{"formula": "Si (silicon)", "case": "defect pair of substitutional Ge and an interstitial Fe atom, charge +1, spin 3/2, about Cs symmetry, nucleus: Si with 4 Si at 2.33 to 2.39 Å and 1 Fe at 2.47 Å, 2.47 Å from the atom with the most spin", "xc": "PBEsol on HSE06 geometries", "remark": "the isotropic part lacks core polarization", "²⁹Si isotropic hyperfine coupling constant [MHz]": 1.58, "²⁹Si anisotropic HFCC A_aniso (A∥ = A_iso + 2A_aniso) [MHz]": 1.15}
{"formula": "an O dangling bond (backed by one Si) with added OH near the interface of SiO2 on Si(001)", "case": "4.0 Å into the amorphous SiO2 from interface 1", "xc": "r²SCAN", "remark": "one site in one model; shallow levels aren't counted; a lower structure may be missing", "defect charge stable across the Si bandgap [e]": 0.00}
{"formula": "gaseous OsCl4", "case": "name: osmium tetrachloride", "xc": "ωB97M-V//ωB97X-D3(BJ)", "remark": "a ground state's spin is unsure", "quintet-to-singlet electronic energy change [eV]": 0.03, "triplet–quintet electronic energy gap, E(triplet) − E(quintet) [eV]": 0.26}
{"formula": "gas-phase reaction SiMe3(O2CH) → SiMe3 + O2CH", "xc": "r2SCAN-D4//PBE0-D3(BJ)", "remark": "not checked against measurements", "ΔH_diss(298 K) of the bond [kJ mol⁻¹]": 468.4}
{"formula": "hydroxylated (101) surface of α-cristobalite SiO2, 4.9 OH nm⁻², all single silanols", "case": "reaction O-Hf(C5H5)(NMe2)2* + H2S → O-Hf(C5H5)(NMe2)(SH)* + HNMe2 (co-reactant's ligand exchange; following O-H* + HfCp(NMe2)3 → O-Hf(C5H5)(NMe2)2* + HNMe2; the grafted Hf is bonded to one O of the surface), A = 1.63 nm² per surface cell", "xc": "RPBE//r2SCAN+rVV10", "remark": "r2SCAN+rVV10 missed its lab check on barriers; a lower path may exist", "energy barrier measured from the adsorbed state [eV]": 0.74, "ETS relative to separated reactants [eV]": 0.75, "reverse activation barrier measured from the adsorbed final state [eV]": 0.43}
{"formula": "wurtzite ZnO", "sg": "P63mc", "case": "In on Zn's site next to a vacancy of Zn, charge 0, spin 1/2, about C1 symmetry, nucleus: Zn with 4 O at 1.92 to 2.01 Å, 2.01 Å from the atom with the most spin", "xc": "PBEsol on HSE06 geometries", "⁶⁷Zn electric quadrupole coupling e²qQ/h [MHz]": 8.79, "net spin within the atom's Voronoi cell [electrons]": 0.017}
{"formula": "cation-codoped polar orthorhombic ZrO2 containing Gd (12.5% of cation sites) and Nb (12.5% of cation sites)", "case": "mechanically free, single Zr24Gd4Nb4O64 SQS, monodomain, long axis as 1, polarization as 3, sign of P taken from the fluorite reference", "xc": "HSE06", "remark": "not checked against measurements; the polar phase is strongly distorted", "piezoelectric coefficient e33 [C/m2]": -2.04, "piezoelectric coefficient e31 [C/m2]": -3.02, "piezoelectric coefficient e32 [C/m2]": -2.72, "piezoelectric coefficient e15 [C/m2]": -0.50, "piezoelectric coefficient e24 [C/m2]": 0.89}
{"formula": "Cu_i in amorphous Hf2Si2O5N2", "case": "charge q = 0, average of all cells", "xc": "r²SCAN", "remark": "a learned potential made the glass; charge or spin leaves the guest in some cells", "Bader charge of Cu at the transition state of migration [e]": 0.58, "N↑ − N↓ at the saddle point of migration [μB]": 1, "shortest interatomic distance to Cu at the migration transition state [angstrom]": 2.09, "transition-state strain energy of the glass matrix for migration [eV]": 1.23}
{"formula": "one W atom on free-standing monolayer 1H-WSe2 with one W vacancy", "case": "where the adatom comes to rest from above, 2D periodic sheet model with 80 atoms", "xc": "r2SCAN+rVV10", "highest occupied level relative to vacuum on the atom side [eV]": -5.34, "lowest unoccupied level relative to vacuum on the atom side [eV]": -3.64}
{"formula": "bare C54-TiSi2(001)", "case": "surface Ti atom (bonded to 8 Si, and to Cl and Zr of the adsorbate; level with the adsorbate-free surface's top heavy atom; one of 2 alike) beside intact adsorbed ZrCl4, coverage 0.64 per nm²", "xc": "r2SCAN on r2SCAN+rVV10 geometries", "remark": "the thin slab distorts; the surface is metastable, as it has a lower form; partly dissociated, with a bond stretched by over 18%", "Bader effective charge of titanium in the ground state [e]": 1.32, "atoms-in-molecules (AIM) charge on Ti with the core vacancy present and its charge counted [e]": 0.92}
{"formula": "In-Ga-Zn oxide (amorphous, 4:1:1 metal atomic ratio)", "case": "O atom (of a hydroxyl; neighbours In at 2.17 Å (which has 5 O), In at 2.24 Å (6 O), In at 2.33 Å (6 O); H at 0.977 Å; 0.98 Å from the defect) at interstitial H (charge +1; as a hydroxyl; nearest metals In at 2.5 Å, In at 2.6 Å, In at 2.8 Å, Ga at 3.1 Å and In at 3.1 Å), broadening of 1 eV, energy axis shifted so the ZnO peak matches experiment", "xc": "LAK with a full core hole on r2SCAN geometries", "remark": "not checked against measurements; a learned potential made the glass", "O K-edge XANES peak height (absolute cross section, peak 1 of 2) [Mb]": 1.39, "O K-edge XAS intensity at the top of peak 2 of 2 (as a cross section) [Mb]": 0.91}
{"formula": "molecular O2 trapped interstitially in an amorphous In/Ga/Zn oxide, In:Ga:Zn = 1:3:6", "case": "adjacent to a void, where the 0 charge state is a spin-triplet O2 molecule with one O coordinated to Zn at 2.43 Å and the other to no cation, EF at the conduction band edge, with respect to gaseous O2", "xc": "DD-PBE0", "remark": "a learned potential made the glass; not checked against measurements, and a related check on crystals missed; without dispersion; one site in one model", "charged-state formation energy (q = 0) [eV]": 0.99, "charged-state formation energy (q = -1) [eV]": -0.42, "charged-state formation energy (q = -2) [eV]": -1.22}
{"formula": "In-Ga-Zn oxide (amorphous, 5:1:3 metal atomic ratio)", "case": "O atom (bonded to 4 In; 3.46 Å from the defect) at interstitial H (charge +1; as a hydroxyl; nearest metals Zn at 2.4 Å, In at 2.6 Å, Ga at 2.6 Å, In at 2.8 Å and In at 3.1 Å)", "xc": "r²SCAN", "remark": "such values missed their lab check; a learned potential made the glass", "¹⁷O QCC (C_Q) [MHz]": 2.50, "EFG tensor asymmetry": 0.62}
{"formula": "α-Al2O3 (surface orientation (0001), no adsorbates)", "case": "ordered monolayer of the carboxylic acid C13H23F3O2 (R-COOH → RCOO* + H*, R = 12,12,12-trifluorododecyl, H* on a surface anion), surface density 3.41 molecules per nm², 2 in each cell", "xc": "r2SCAN+rVV10 on rev-vdW-DF2 geometries", "remark": "not checked against measurements", "reaction energy per molecule relative to the uncoated surface and gas-phase molecules (negative = favorable) [eV]": -3.40}
{"formula": "ferroelectric LiTaO3", "sg": "R3c", "case": "Si on O's site, with the pure elements as reservoirs", "xc": "HSE06", "remark": "not checked against measurements", "formation energy in the +4 charge state with the Fermi level at the valence band maximum [eV]": -8.63, "formation energy in the +2 charge state with the Fermi level at the valence band maximum [eV]": 0.17, "formation energy in the 0 charge state with the Fermi level at the valence band maximum [eV]": 9.60, "formation energy in the -2 charge state with the Fermi level at the valence band maximum [eV]": 19.14}
{"formula": "bare (0001)-oriented ruthenium surface", "case": "C atom (in C4H10AlO; bonded to 3 H and C; one of 2 alike) of reacted AlMe2(OiPr) (split into C4H10AlO (on Ru) and CH3 (on Ru)), adsorbed at a surface density of 0.99 × 10¹⁴ per cm²", "xc": "r2SCAN ΔSCF on r2SCAN+rVV10 geometries", "remark": "not checked against measurements; other products may be lower", "initial-state part of the C 1s shift (relative to C bonded to 3 H and C in gaseous AlMe2(OiPr), after adding the adsorbate-free surface's work function) [eV]": 1.35}
{"formula": "cleavage of the Al(SH)–H bond in gas-phase AlH(SH)", "xc": "ωB97M-V//ωB97X-D3(BJ)", "remark": "not checked against measurements", "bond dissociation energy (BDE) at 0 K [eV]": 1.63}
{"formula": "zero-bias junction of FE Hf0.5Zr0.5O2(001) (Pca2_1) with O-terminated IrO2(100) on both sides", "case": "8 cation planes thick, ordered alloy, rutile IrO2 strained to fit the film, abrupt single-domain model, polarization counted from cubic fluorite, polarized from bottom to top, with one O moved from the film's outermost layer into the electrode at the bottom interface, one per 79 Å², neutral cell, planes counted from the interface that the polarization points away from", "xc": "r2SCAN+rVV10", "remark": "not checked against measurements; the defect is spread over several sites; the film became distorted at an interface", "N(EF) in cation plane 1 [per eV per cation]": 0.054, "N(EF) in cation plane 2 [per eV per cation]": 0.0020, "N(EF) in cation plane 3 [per eV per cation]": 0.00020, "N(EF) in cation plane 4 [per eV per cation]": 1.5e-05, "N(EF) in cation plane 5 [per eV per cation]": 1.4e-05, "N(EF) in cation plane 6 [per eV per cation]": 0.00016}
{"formula": "Rh (rhodium)", "case": "H hopping between interstitial positions, path: the lowest for long-range travel", "xc": "PBEsol", "remark": "this method missed its lab check", "migration energy Em at ΔV/V0 = -1.5% (hydrostatic) [eV]": 0.518, "migration energy Em at ΔV/V0 = +1.5% (hydrostatic) [eV]": 0.451, "activation energy for migration in the most favorable orientation, (111) biaxial strain of -2% [eV]": 0.505, "activation energy for migration in the most favorable orientation, (111) biaxial strain of +2% [eV]": 0.333, "lowest migration barrier over all orientations with uniaxial stress along [100] giving -1% strain [eV]": 0.492, "lowest migration barrier over all orientations with uniaxial stress along [100] giving +1% strain [eV]": 0.475}
{"formula": "polar orthorhombic (Pca21) Hf0.5Zr0.5O2 with Bi on 12.5% of the cation sites and compensating vacancies on 3.12% of the O sites", "case": "stress-free, one quasi-random Hf14Zr14Bi4O62 cell, uniform polarization reversal through the tetragonal structure", "xc": "r2SCAN+rVV10", "anion switching displacement relative to the cations (mean) [angstrom]": 0.474, "effective charge of an anion over its travel [e]": -1.90}
{"formula": "a-InGaZnO4 at a low density of 5.24 g/cm³", "case": "O atom (neighbours Ga at 1.91 Å (which has 4 O), In at 2.14 Å (5 O), In at 2.25 Å (6 O), In at 2.38 Å (5 O); 2.7 Å from the defect) at an O vacancy holding one H (charge +1; as H on metal; the missing O was bonded to 2 In and 1 Ga; nearest metals Ga at 1.8 Å, In at 2.3 Å, In at 2.4 Å, Ga at 3.3 Å and In at 3.4 Å)", "xc": "r²SCAN", "remark": "not checked against measurements; a learned potential made the glass; without the cell's charged background, about 0.2 eV higher per unit of positive charge; with the core hole its sign may differ", "initial-state oxygen 1s core-electron binding energy minus its mean value in the film without defects [eV]": 0.36, "O 1s binding energy shift in the initial-state approximation, relative to the same atom without the defect [eV]": 0.58}
{"formula": "gas-phase dissociative electron attachment e⁻ + Mo(CO)4(CNMe) → Mo(CO)4 + CNMe⁻ (as loosely held pieces)", "case": "CNMe: methyl isocyanide", "xc": "ωB97M-V//ωB97X-D3(BJ)", "remark": "not checked against measurements", "minimum energy thermochemically required for the reaction at 0 K [eV]": 1.93}
{"formula": "SiCl adlayer on the Si-terminated CoSi2(111) surface", "case": "in-plane cell area 1.12 nm²", "xc": "RPBE//rev-vdW-DF2", "remark": "not checked against measurements; the surface itself rearranges", "Ē_f per adsorbate (θ = 11.7 nm⁻², zero of energy: SiH4(g), HCl(g), H2(g)) [eV]": -0.10}
{"formula": "Heusler Ni2ZrIn", "case": "r2SCAN lattice parameters and atomic positions", "xc": "HSE06 + Boltzmann transport with a constant mean free path", "remark": "the same calculation in r2SCAN missed its lab check; the mean Hall coefficient's sign depends on the scattering that is assumed", "low-field ordinary Hall constant at 295 K (positive if hole-like) [×10⁻¹⁰ m³/C]": 0.218}